Crystal & Case & Method & Remark & Result \\
\hline
clean h-La$_2$O$_3$(0001) surface & F atom (in F4S; bonded to S; F-S 1.63 Å) of reacted SF6 (split into F4S (on La) and 2 × F (on La)), adsorbate coverage of 0.83 per nm² & r2SCAN ΔSCF on r2SCAN+rVV10 geometries & its lab check passed, but had no case like this; other products may be lower; a little less sure, as it converged slowly & F 1s BE (vs. E$_{vac}$ of the adsorbate-free surface, one-point calibration to experiment) 691.71 eV \\
bare AlN(10-10) & F atom (bonded to Al of the surface; the lower in binding energy of 2 such; one of 2 alike) of reacted hexafluorobutadiene (split into 3 × F (on Al) and C4F3 (on Al and N)), coverage 1.08 per nm² & PBEsol ΔSCF on r2SCAN+rVV10 geometries & its lab check passed, but had no case like this; other products may be lower & F 1s BE (vs. E$_{vac}$ of the adsorbate-free surface, one-point calibration to experiment) 688.91 eV \\
GaN(10-10), with one F on each top Ga and one H on each top N & surface F atom (bonded to Ga, and to Hf of the adsorbate; 0.2 Å above the adsorbate-free surface's top heavy atom; one of 2 alike) beside reacted Hf(NMe2)4 (turned into C8H25HfN4 (with H from the slab, on F)), coverage 1.01 per nm² & r2SCAN ΔSCF on r2SCAN+rVV10 geometries & its lab check passed, but had no case like this; other products may be lower & F 1s BE (vs. E$_{vac}$ of the adsorbate-free surface, one-point calibration to experiment) 691.88 eV \\
distorted cubic TaN(100) without adsorbates & F atom (bonded to B) of intact adsorbed BF3, adsorbate coverage of 0.65 per nm² & r2SCAN ΔSCF on r2SCAN+rVV10 geometries & its lab check passed, but had no case like this; the thin slab distorts; the surface is metastable, as it has a lower form; the slab is probably too thin, so it may be 0.4 eV off & F 1s BE (vs. E$_F$, one-point calibration to experiment) 687.19 eV \\
bare wurtzite ZnO(10-10) & F atom (in ClF2; bonded to Cl) of reacted ClF3 (split into ClF2 (on O and Zn) and F (on Zn)), coverage 0.75 per nm² & HSE06 ΔSCF on r2SCAN+rVV10 geometries & its lab check passed, but had no case like this; other products may be lower; less sure, as electrons probably drifted into a level that the hole pulls down & F 1s BE (vs. E$_{vac}$ of the adsorbate-free surface, one-point calibration to experiment) 690.42 eV \\
adsorbate-free Co(0001) & F atom (in F5W; bonded to W, and to Co of the surface; F-W 2.01 Å, F-surface Co 2.09 Å; one of 2 alike) of the adsorbed product of the step WF6 → WF5* + F*, adsorbate coverage of 1.19 per nm² & r2SCAN ΔSCF on r2SCAN+rVV10 geometries & its lab check passed, but had no case like this; the product may have lower forms & F 1s BE (vs. E$_F$, one-point calibration to experiment) 683.81 eV \\
Si$_2$N$_2$O/Si(001) interface & added F atom (bonded to 1 Si at 1.57 Å; 3.0 Å into the amorphous Si2N2O from the interface) at a Si dangling bond (backed by two N and one O) with added F (charge 0; 3.2 Å into the amorphous Si2N2O from the interface) in a stack & HSE06 ΔSCF & atoms' shifts narrowly missed their lab check; one small model of the interface & F 1s BE (vs. Si VBM, calibrated to one measured peak) 685.83 eV \\
bare (001) surface of monoclinic HfO$_2$ & F atom (in F3Si; bonded to Si; one of 2 alike) of reacted SiF4 (split into F3Si (on Hf and O) and F (on Hf)), adsorbate coverage of 0.95 per nm² & PBEsol ΔSCF on r2SCAN+rVV10 geometries & its lab check passed, but had no case like this; the surface is metastable, as it has a lower form; other products may be lower & F 1s BE (vs. E$_{vac}$ of the adsorbate-free surface, one-point calibration to experiment) 693.10 eV \\
fluorinated rutile SnO$_2$(110) slab with 4.7 singly coordinated and 4.7 bridge-bonded F atoms per nm² of surface & surface F atom (bonded to Sn, and to Mo of the adsorbate; level with the adsorbate-free surface's top heavy atom) beside reacted MoO2Cl2 (turned into Cl2FMoO2 (with F from the slab, on F and Sn)), adsorbate coverage of 0.78 per nm² & PBEsol ΔSCF on r2SCAN+rVV10 geometries & its lab check passed, but had no case like this; other products may be lower & F 1s BE (vs. E$_{vac}$ of the adsorbate-free surface, one-point calibration to experiment) 691.49 eV \\
fluorine-passivated Si(100)-2×1 surface with a single F on every dimer atom & surface F atom (bonded to Si, and to Ti of the adsorbate; 0.1 Å above the adsorbate-free surface's top heavy atom) beside intact adsorbed Ti(NMe2)4, adsorbate coverage of 0.85 per nm² & HSE06 ΔSCF on r2SCAN+rVV10 geometries & its lab check passed, but had no case like this; partly dissociated, with a bond stretched by over 18%; at best metastable, as a reacted form is lower & F 1s BE (vs. E$_{vac}$ of the adsorbate-free surface, one-point calibration to experiment) 690.73 eV \\
bare Si0.5Ge0.5(100), with buckled dimers (p(2×2)) & F atom (in F5W; bonded to W, and to Si of the surface) of reacted WF6 (split into F5W (on Ge and Si) and F (on Si)), coverage 0.82 per nm² & HSE06 ΔSCF on r2SCAN+rVV10 geometries & its lab check passed, but had no case like this; one random arrangement of the alloy; other products may be lower; less sure, as electrons probably drifted into a level that the hole pulls down & F 1s BE (vs. E$_{vac}$ of the adsorbate-free surface, one-point calibration to experiment) 690.90 eV \\
TiN(111)–Hf$_{0.5}$Zr$_{0.5}$O$_2$–TiN(111) sandwich structure with Hf$_{0.5}$Zr$_{0.5}$O$_2$ in the orthorhombic phase & added F atom (bonded to 2 Ti at 2.16 to 2.23 Å and 2 Hf at 2.35 to 2.37 Å; 1.4 Å outside the electrode's outer plane that the polarization points away from) at F on O's site (1.4 Å outside the electrode's outer plane that the polarization points away from) in a stack & r2SCAN ΔSCF & atoms' shifts narrowly missed their lab check; one small model of the interface; atoms move off their sites; the stack's own moments are left out; the oxide's binding energies are probably too high & F 1s core-electron binding energy (CEBE) from the Fermi level, with one-line calibration to experiment 686.27 eV \\
pristine β-Ga$_2$O$_3$(010) & F atom (in C4F5; bonded to C; F-C 1.30 Å) of reacted hexafluorobutadiene (split into F (on Ga) and C4F5 (on Ga and O)), adsorbate coverage of 0.73 per nm² & HSE06 ΔSCF on r2SCAN+rVV10 geometries & its lab check passed, but had no case like this; the surface is metastable, as it has a lower form; other products may be lower & F 1s BE (vs. E$_{vac}$ of the adsorbate-free surface, one-point calibration to experiment) 693.37 eV \\
surface-fluorinated bixbyite In$_2$O$_3$(111) (3.4 F_br/nm²) & F atom (in F5Mo; bonded to Mo, and to In of the surface; F-Mo 1.95 Å, F-surface In 2.23 Å) of reacted MoF6 (split into F5MoO (with O from the slab, on In) and F (on In)), adsorbate coverage of 0.56 per nm² & HSE06 ΔSCF on r2SCAN+rVV10 geometries & its lab check passed, but had no case like this; other products may be lower & F 1s BE (vs. E$_{vac}$ of the adsorbate-free surface, one-point calibration to experiment) 691.31 eV \\
bare InP(110) surface & F atom (in F5W; bonded to W; F-W 1.90 Å; one of 4 alike) of the adsorbed product of the step WF6 → WF5* + F*, adsorbate coverage of 0.68 per nm² & r2SCAN ΔSCF on r2SCAN+rVV10 geometries & its lab check passed, but had no case like this; the product may have lower forms; less sure, as electrons probably drifted into a level that the hole pulls down & F 1s BE (vs. E$_{vac}$ of the adsorbate-free surface, one-point calibration to experiment) 690.26 eV \\
Ge(100)-(2×1), with one OH and one H on each dimer, and every OH on the same side of the row & F atom (bonded to Ge of the surface) of reacted NF3 (split into F2N (on Ge) and F (on Ge)), coverage 0.78 per nm² & HSE06 ΔSCF on r2SCAN+rVV10 geometries & other products may be lower & F 1s BE (vs. E$_{vac}$ of the adsorbate-free surface, one-point calibration to experiment) 689.00 eV \\
Al$_2$O$_3$/Al$_{0.25}$Ga$_{0.75}$N(0001) stack & added F atom (bonded to 1 Ga at 1.83 Å and 1 Al at 1.96 Å with an angle of 136°; 0.7 Å into the amorphous Al2O3 from the interface at the Ga face (0001) of Al0.25Ga0.75N) at a Ga dangling bond (backed by three N) with added F (charge 0; 0.2 Å into the Al0.25Ga0.75N from the interface at the Ga face (0001) of Al0.25Ga0.75N) in a stack & r2SCAN ΔSCF on HSE06 geometries & atoms' shifts narrowly missed their lab check; one small model of the interface; the glass has partly ordered & F 1s BE referenced to the Al$_{0.25}$Ga$_{0.75}$N VBM (calibrated to a single experimental peak) 683.82 eV \\
clean C54 TiSi$_2$(001) surface & F atom (bonded to Ti of the surface; one of 3 alike) of reacted SF4 (split into S (on Si and Ti), 3 × F (on Ti) and F (on Si and Ti)), adsorbate coverage of 0.64 per nm² & r2SCAN ΔSCF on r2SCAN+rVV10 geometries & its lab check passed, but had no case like this; the thin slab distorts; the surface is metastable, as it has a lower form; other products may be lower & F 1s BE (vs. E$_F$, one-point calibration to experiment) 683.70 eV \\
bare In$_{0.5}$Ga$_{0.5}$As(110) surface & F atom (bonded to Ga of the surface) of reacted ClF3 (split into Cl (on As and In), F (on Ga), F (on In) and F (on Ga and In)), adsorbate coverage of 0.69 per nm² & r2SCAN ΔSCF on r2SCAN+rVV10 geometries & its lab check passed, but had no case like this; the alloy is an ordered stand-in; other products may be lower & F 1s BE (vs. E$_{vac}$ of the adsorbate-free surface, one-point calibration to experiment) 688.42 eV \\
adsorbate-free Ta(110) & F atom (bonded to C; one of 6 alike) of intact adsorbed hexafluoroacetylacetone (enol), adsorbate coverage of 0.81 per nm² & r2SCAN ΔSCF on r2SCAN+rVV10 geometries & its lab check passed, but had no case like this & F 1s BE (vs. E$_F$, one-point calibration to experiment) 687.72 eV \\
bare ($\bar{1}$11) surface of monoclinic ZrO$_2$ & F atom (bonded to 2 Zr of the surface) of the adsorbed product of the step WF5* → WF4* + F* (earlier: WF6 dissociates at its bond to F), adsorbate coverage of 0.75 per nm² & PBEsol ΔSCF on r2SCAN+rVV10 geometries & its lab check passed, but had no case like this; the product may have lower forms & F 1s BE (vs. E$_{vac}$ of the adsorbate-free surface, one-point calibration to experiment) 690.04 eV \\
bare GaAs(110) surface & F atom (bonded to Ga of the surface) of reacted XeF2 (split into Xe (with no bond to the surface), F (on Ga) and F (on As)), adsorbate coverage of 0.74 per nm² & PBEsol ΔSCF on r2SCAN+rVV10 geometries & its lab check passed, but had no case like this; other products may be lower & F 1s BE (vs. E$_{vac}$ of the adsorbate-free surface, one-point calibration to experiment) 688.21 eV \\